First-principles data

Task: estimate the DFT-LDA result for PbTiO3 (lead(II) titanate) (Pm-3m, cubic).
Answer: a 3.882 angstrom, density 8.601 g/cm3 and mean nearest-neighbour (NN) spacing 2.102 angstrom
Experimentally, it has a = 3.961 Å (cubic perovskite). Experimentally, PbTiO3 (macedonite, tetragonal, P4mm) has a density of 7.82 g/cm³ (natural mineral).

Q: What does PBE+D3(BJ) give for InVSe4 (P2/m, monoclinic)?
A: The volume is 22.0 Å³/atom.

Task: estimate the r2SCAN+rVV10 result for W2SSe3 (P3m1, trigonal).
Answer: calculated min. direct gap 1.329 eV

Task: estimate the DFT (PBEsol) result for MnCo2Pd (P4mm, tetragonal) (remark: doubtful: it includes the strain energy of another functional's geometry).
Answer: formation enthalpy 0.09 eV/atom

Q: What does WC give for PbRu3O8 (C2/m, monoclinic) (remark: doubtful: it includes the strain energy of another functional's geometry)?
A: The formation enthalpy is -1.03 eV/atom.

Q: What does DFT-LDA give for SnSiTe (P4/nmm, tetragonal) (+2.4% biaxial strain in the (001) plane)?
A: The electronic density of states near the Fermi level (within about 0.2 eV) is 0.440 states/eV per atom.

Q: What does DFT (PBE) give for Mo3WS8 (P-6m2, hexagonal)?
A: The hole effective mass mh* harmonically averaged over directions is 0.720 m_e.

Q: What does MACE-MPA-0 (machine-learned potential) give for Pb2ZrRuO6 (I4/m)?
A: The volume is 13.7 Å³/atom.